DFT results

Compound & Space group & System & Method & Result \\
\hline
ordered Zn0.5Cd0.5S & P-4m2, no. 115 & - & r²SCAN+D4 & Γ-point frequency of the computational cell's topmost phonon branch 313.2 cm-1; energy relative to the composition-weighted average of ZnS and CdS in their F-43m forms 17.93 meV per atom \\
Sn2OFBr & Cmme, no. 67 & [010], [001] shear strain component = +5.4% & DFT (r2SCAN) & lowest zone-center optical phonon frequency (negative if imaginary) 48.38 cm-1; average high-frequency dielectric constant 5.502; mean long-wavelength refractive index 2.346 \\
KNbSe3 & R-3, no. 148 & - & DFT (r2SCAN) & me* 2.04 m_e \\
ordered Si0.3Ge0.7 & R3m, no. 160 & (0001) plane strained biaxially by +2% & B1WC & calculated band gap 0.76 eV \\